Q: What does HSE06 hybrid DFT give for the Li_Al–Ge_Al pair in w-AlN (charge 0, spin 1/2, about Cs symmetry, nucleus: N with 4 Al at 1.89 to 1.91 Å, 2.88 Å from the atom with the most spin, mean of 2 alike)?
A: The isotropic part of the nitrogen-14 hyperfine tensor is 3.55 MHz, the ¹⁴N anisotropic hyperfine constant b (A∥ = a + 2b) is 2.51 MHz, the CQ(¹⁴N) is 0.20 MHz, the ηQ is 0.45, the spin-up minus spin-down electron count in the atom's Voronoi cell is 0.043 electrons and the Ns↑ − Ns↓ in the atom's PAW sphere is 0.002 electrons.

Task: estimate the HSE06//r²SCAN+rVV10 result for the reaction 1/2 I2(g) → I(surface) on initially bare InP(110), after adsorbing 8.2 I per nm² (1.47 nm² cell) (remark: r2SCAN+rVV10 missed its lab check on metals; a rebuilt layer, which a real surface needn't reach).
Answer: integral reaction energy at this coverage, averaged from zero coverage -0.95 eV and coverage-averaged reaction energy, 5.4 nm⁻² → this coverage -0.63 eV

Q: What does HSE06 hybrid DFT give for a Hf atom (bonded to 6 O at 2.05 to 2.27 Å and 1 F at 2.12 Å; bonded to the added F; 1.5 Å into the amorphous HfO2 from the interface) at an O vacancy with added F (charge +1; 0.1 Å into the amorphous Al2O3 from the interface) in a stack of a-HfO2-coated a-Al2O3 (remark: one small model of the interface; includes a wider rearrangement of the stack; atoms move off their sites)?
A: The Hf IAO charge (ground state) is 1.63 e.

Task: estimate the transition-state theory with Eckart tunneling on PW6B95-D3(BJ)//ωB97X-D3(BJ) result for the gas-phase addition of H2S to RuOF4 to form Ru(OH)(SH)F4 (remark: not checked against measurements; spin-contaminated; needs a change of spin, so may be far slower; another path, which needs no crossing of spins, may set the rate; a far lower saddle may exist; may be far slower at low pressure).
Answer: base-10 logarithm of the bimolecular rate constant in cm³ molecule⁻¹ s⁻¹ for the triplet path at 100 °C in the high-pressure limit -23.2, base-10 logarithm of the bimolecular rate constant in cm³ molecule⁻¹ s⁻¹ for the triplet path at 200 °C in the high-pressure limit -21.1, base-10 logarithm of the bimolecular rate constant in cm³ molecule⁻¹ s⁻¹ for the triplet path at 300 °C in the high-pressure limit -19.6 and base-10 logarithm of the bimolecular rate constant in cm³ molecule⁻¹ s⁻¹ for the triplet path at 400 °C in the high-pressure limit -18.4

Task: estimate the r2SCAN meta-GGA result for an In atom (with a share of the trapped electrons; neighbours O at 2.08, 2.12, 2.18, 2.54 and 2.60 Å; nearest metal Ga at 3.01 Å; 1.94 Å from the defect) at an O vacancy (charge 0; the missing O was bonded to 1 In and 2 Ga; nearest metals Ga at 1.3 Å, In at 1.9 Å, Ga at 2.0 Å, Zn at 3.3 Å and Ga at 3.4 Å) in amorphous In-Ga-Zn oxide (In:Ga:Zn = 1:4:1) (remark: a learned potential made the glass).
Answer: sphere-projected s population difference for the same atom (defective minus defect-free) 0.05

Task: estimate the RPBE//rev-vdW-DF2 result for HCO adsorbed on Mo(321) precovered with 3.0 (CH3)3CN per nm² (1.67 nm² cell) (remark: the same calculation in rev-vdW-DF2 missed its lab check on clean surfaces; the layer has a lower arrangement that the search missed; the search may have missed a lower arrangement of the layer; the clean surface's cell may differ in width).
Answer: coverage-induced change in adsorption energy from the clean surface (positive if weaker) 0.32 eV

Task: estimate the rev-vdW-DF2 result for the dissociation of adsorbed IrCl(CO)3 to adsorbed IrCl(CO)2 and CO on the Ir(111) surface with C2H5 preadsorbed at a coverage of 3.9 nm⁻² (1.03 nm² cell) (remark: this method missed its lab check on clean surfaces' barriers; the layer rearranges into a higher form than its reference, and a lower one may exist).
Answer: transition-state energy relative to the gas-phase reactant -2.32 eV and transition-state energy relative to that on the clean surface, both referenced to the gas phase 0.99 eV

Q: What does r²SCAN molecular dynamics give for the recoil ejection of GeH from the surface of dimerized Si0.5Ge0.5(100) (2×1) with one H adsorbed on every dimer atom (kick along the outward normal to the group GeH as a whole, which has 3 Ge-Si bonds to the surface and whose Ge lies 1.49 Å below the highest atom, 1.22 nm² cell at 0 K) (remark: not checked against measurements)?
A: The outward translational energy of desorbed GeH (estimated, 9.832 eV recoil) is 0.33 eV and the outward translational energy of desorbed GeH (estimated, 11.63 eV recoil) is 2.87 eV.

Q: What does r2SCAN meta-GGA give for a Ga atom (bonded to 5 O; 3.46 Å from the defect) at an O vacancy (charge +2; the missing O was bonded to 1 In, 1 Ga and 2 Zn; nearest metals Zn at 1.9 Å, Ga at 2.2 Å, In at 2.6 Å, Zn at 2.7 Å and Zn at 3.0 Å) in amorphous InGaZnO4 of low density (4.75 g/cm³) (remark: not checked against measurements; a learned potential made the glass; includes a lasting rearrangement of the glass; without the cell's charged background, about 0.2 eV higher per unit of positive charge; with the core hole its sign may differ)?
A: The initial-state Ga 1s core-level binding energy shift relative to the Ga average in the defect-free film is -0.12 eV and the Ga 1s BE shift (initial state only, same atom, defective minus pristine) is -0.01 eV.

Task: estimate the ωB97M-V//ωB97X-D3(BJ) result for the gas-phase dissociative ionization e⁻ + P(NH2)(NHtBu)2 → P(NHtBu)2⁺ + NH2 + 2 e⁻ (remark: not checked against measurements).
Answer: thermodynamic threshold energy at 0 K 8.57 eV

Task: estimate the harmonic transition-state theory on rev-vdW-DF2 result for the reaction CH2C(CH2)NC* → CH2CCH2* + CN* on Ni-terminated δ-Ni2Si(100) (axes b < a < c) precovered with 7.6 Si per nm² (1.05 nm² cell) (remark: this method missed its lab check on clean surfaces' barriers; the barrier may be too high, as the path starts above the reactants' lowest state).
Answer: decadic logarithm of the forward rate coefficient in s⁻¹ at 200 °C 0.1, decadic logarithm of the forward rate coefficient in s⁻¹ at 300 °C 2.5, decadic logarithm of the forward rate coefficient in s⁻¹ at 400 °C 4.2 and log₁₀(k_−1/s⁻¹), reverse step, per site with θ = 1 for each reacting adsorbate, T = 300 °C 3.3

Q: What does r²SCAN-D4//ωB97X-D3(BJ) give for the gas-phase dissociation AsMe2(NiPr2) → AsMe(NiPr2) + CH3 (remark: not checked against measurements)?
A: The bond dissociation energy at 0 K is 2.35 eV.